a free-standing (101) film of 7 cation layers cut from rutile (P42/mnm) TiO2, bare
functional: r²SCAN+rVV10
remark: not checked against measurements; these methods wrongly put other TiO2 phases below rutile
energy relative to the bulk rutile (P42/mnm) phase: 331.4 meV per cation